Calculated properties

At the Tersoff (force field) level, Ge5Si3 (P3m1) (+1% biaxial strain parallel to (0001)) shows a minimum optical phonon frequency ω_min at the Γ point (imaginary modes negative) of 77.97 cm^-1. At the SevenNet-0 (machine-learned potential) level, F4KY (R-3m) shows a minimum optical phonon frequency ω_min at the Γ point (imaginary modes negative) of 85.14 cm^-1. At the MACE-MPA-0 (machine-learned potential) level, GeSi (I-4m2) (+3% [110] uniaxial strain) shows a minimum optical phonon frequency ω_min at the Γ point (imaginary modes negative) of 93.00 cm^-1. At the PBE level, half-Heusler MgAuSn (F-43m) (at 4.5 GPa) shows a minimum optical phonon frequency ω_min at the Γ point (imaginary modes negative) of 140.8 cm^-1. At the SevenNet-l3i5 (machine-learned potential) level, EuGeN2 (P3m1) (remark: doubtful: it relaxed to a cell whose proportions differ from the given one's by over 8%) shows a minimum optical phonon frequency ω_min at the Γ point (imaginary modes negative) of 80.56 cm^-1. According to PBE, HfO6Sr2Ti (Pmm2) has a minimum optical phonon frequency ω_min at the Γ point (imaginary modes negative) of -171.1 cm^-1 and a ⟨ε_∞⟩ of 4.919. At the PBEsol level, AlInN4Sc2 (P3m1) shows a minimum optical phonon frequency ω_min at the Γ point (imaginary modes negative) of 83.70 cm^-1 and a ⟨ε_∞⟩ of 6.453. According to r²SCAN+D3(BJ), 6H-SZn has a minimum optical phonon frequency ω_min at the Γ point (imaginary modes negative) of 42.82 cm^-1, a ⟨ε_∞⟩ of 5.423, a zero-frequency electronic refractive index (directional average) of 2.329 and an extraordinary minus ordinary refractive index of 0.009. Measurements on SZn (sphalerite, F-43m) find an electronic permittivity of 5.2. Measurements on SZn (wurtzite, P63mc) find a size of the birefringence of 0.004 (single crystal, at 1400 nm). Measurements on SZn (zincblende, F-43m) find a refractive index of 2.4 (300 K). At the r2SCAN level, O3W (Cmcm) (-3% [100] uniaxial strain) shows a minimum optical phonon frequency ω_min at the Γ point (imaginary modes negative) of -79.65 cm^-1. According to r2SCAN, GeSi2 (P-3m1) (-1% biaxial strain parallel to (0001)) has a minimum optical phonon frequency ω_min at the Γ point (imaginary modes negative) of 77.02 cm^-1. According to EAM (force field), Co2FeNi (C2/m) has a minimum optical phonon frequency ω_min at the Γ point (imaginary modes negative) of 122.0 cm^-1. At the SevenNet-l3i5 (machine-learned potential) level, Cr3Mo2N6W (Cm) shows a minimum optical phonon frequency ω_min at the Γ point (imaginary modes negative) of 65.69 cm^-1. At the MACE-MPA-0 (machine-learned potential) level, BaHfO6SnZr (I-4) shows a minimum optical phonon frequency ω_min at the Γ point (imaginary modes negative) of -95.16 cm^-1. According to PBEsol, rhombohedral KNbO3 (R3m) has a minimum optical phonon frequency ω_min at the Γ point (imaginary modes negative) of 179.3 cm^-1 and a ⟨ε_∞⟩ of 5.548. Experimentally, KNbO3 (Amm2) has an electronic permittivity of 4.69. According to LDA, CO6Si2 (C222) has a minimum optical phonon frequency ω_min at the Γ point (imaginary modes negative) of -160.1 cm^-1. According to MACE-MPA-0 (machine-learned potential), Cu4OS (P-43m) has a minimum optical phonon frequency ω_min at the Γ point (imaginary modes negative) of -36.84 cm^-1.